DFT results

B2 Fe2 Mn1 Pt1(112) in I41md; DFT (r2SCAN); surface energy: 1.83 J/m^2
Bi1 Cl5 Sn1 in P-1; r2SCAN+rVV10; mass density: 4.66 g cm⁻³; formation energy with respect to competing phases: 3 meV/atom; energy of cohesion: 3.02 eV atom⁻¹
nickel stannate (NiSnO3) in Cmcm; r2SCAN+U; mass density: 6.96 g cm⁻³
Be1 N2 P1 in C2/m; DFT (r2SCAN); bulk modulus B: 192 GPa
NASICON-type vanadium(III) sulfate; r2SCAN+U; mass density: 2.94 g cm⁻³; formation energy with respect to competing phases: -73 meV/atom
Ta4H3 in I-43d, (211) surface; DFT (r2SCAN); surface energy: 2.18 J/m^2
K3LiMg2Mn2Zn7P8Te in Cm; DFT (r2SCAN); shear modulus G: 32 GPa; Young modulus: 78 GPa
Co1 Li2 Sn5 in C2; DFT (r2SCAN); E_f: -0.02 eV atom⁻¹
Cr2 Mn1 Te6 V1 in R-3; r2SCAN with spin-orbit coupling, self-consistent; magnetic anisotropy constant K (r²SCAN, self-consistent): 3.57 MJ/m³; magnetocrystalline anisotropy energy (MAE) per magnetic atom from self-consistent r²SCAN calculations: 1.426 meV
TiNiSi in P-62m; DFT (r2SCAN); shear modulus G: 109 GPa; Young modulus: 273 GPa
As8 Cd1 Ga6 Ge1 in F-43m; DFT (LDA); mean atomic volume: 22.7 Å³ per atom
Hf1 La1 Nb1 O5 in P21; DFT (r2SCAN); E_f: -3.45 eV atom⁻¹
Al1 Li2 Mn2 Ni1 O8 in P212121; r2SCAN+U; mean atomic volume: 9.4 Å³ per atom
Au1 In1 O5 Pb1 in P3m1; r2SCAN+rVV10; mean atomic volume: 13.0 Å³ per atom
C2 Mo1 Os5 Re2 in P-6m2; DFT (r2SCAN); mean atomic volume: 12.6 Å³ per atom
H6 Na1 O6 Ru1 in R-3; r2SCAN+rVV10; mass density: 3.13 g cm⁻³; formation energy with respect to competing phases: 28 meV/atom; energy of cohesion: 3.95 eV atom⁻¹
Fe2 Hf1 La1 in I4/mmm; DFT (r2SCAN); mass density: 8.56 g cm⁻³; formation energy with respect to competing phases: 257 meV/atom; energy of cohesion: 4.84 eV atom⁻¹; density of states at the Fermi energy: 0.65 per eV per atom
Cu1 Nb1 Sb1 Si1 in Cmcm; DFT (r2SCAN); magnetization M: 0.00 μB per atom
Fe2 O3 Se1 Si1 in P21/c; r2SCAN+rVV10; mean atomic volume: 15.0 Å³ per atom
Bi3 Ca1 Li3 Sr2 in P63/mcm; r2SCAN+rVV10; mean atomic volume: 28.0 Å³ per atom
C1 Hf1 Zr2 in Cm; DFT (r2SCAN); E_f: -0.56 eV atom⁻¹
Bi2 Ta1 Ti1 in P4/nmm; r2SCAN+rVV10; mean atomic volume: 24.4 Å³ per atom
ordered Hg0.2Zn0.8Se in I-4; r2SCAN+rVV10; magnetization M: 0.00 μB per atom
Mg1 Ni4 O8 in R-3m; r2SCAN+U; bulk modulus B: 118 GPa